DFT results

When CMgTi2 (space group P63/mmc, No. 194) is calculated with phonons alone in PBEsol, at 300 K, the electron λ_mfp(300 K) is 6.8 nm.

When rutile-type O2Ru is calculated with phonons alone in PBEsol, at 300 K, the electron λ_mfp(300 K) is 4.3 nm.

We ran phonons alone in PBEsol, at 300 K on Au2PbSb (space group P-6m2, No. 187) and found that its electron λ_mfp(300 K) is 7.3 nm.

When Li2PtGe (space group F-43m) is calculated with phonons alone in PBEsol, at 300 K, the electron λ_mfp(300 K) is 7.6 nm.

We ran phonons alone in PBEsol, at 300 K on BiSc (space group P63/mmc, No. 194) and found that its electron λ_mfp(300 K) is 21.2 nm.

We ran phonons alone in PBEsol, at 300 K on HLiPd (space group P4/mmm, No. 123) and found that its electron λ_mfp(300 K) is 30.1 nm.

When LaIn2Sn (space group P4/mmm) is calculated with phonons alone in PBEsol, at 300 K, the electron λ_mfp(300 K) is 9.1 nm.

We ran phonons alone in PBEsol, at 300 K on AuZn5 (space group P-62m) and found that its electron λ_mfp(300 K) is 22.5 nm.

We ran phonons alone in PBEsol, at 300 K on rock-salt ThC (space group Fm-3m) and found that its electron λ_mfp(300 K) is 4.9 nm.

We ran phonons alone in PBEsol, at 300 K on CuKSr2 (space group P-3m1, No. 164) and found that its electron λ_mfp(300 K) is 18.6 nm.

We ran phonons alone in PBEsol, at 300 K on KSb2Zn2 (space group I4/mmm, No. 139) and found that its electron λ_mfp(300 K) is 6.5 nm.

When Ir2TcW (space group Pmm2, No. 25) is calculated with phonons alone in PBEsol, at 300 K, the electron λ_mfp(300 K) is 11.8 nm.

We ran phonons alone in r2SCAN, at 300 K on IrAl3 (space group P63/mmc) and found that its electron λ_mfp(300 K) is 20.2 nm.

When H3IrNa (space group Pm-3m, No. 221) is calculated with phonons alone in PBEsol, at 300 K, the electron λ_mfp(300 K) is 95.0 nm.

When Ga5Lu3Ni (space group P-62m, No. 189) is calculated with phonons alone in PBEsol, at 300 K, the electron λ_mfp(300 K) is 10.8 nm.

When ScRuTe (space group F-43m) is calculated with phonons alone in r2SCAN, at 300 K, the electron λ_mfp(300 K) is 3.3 nm.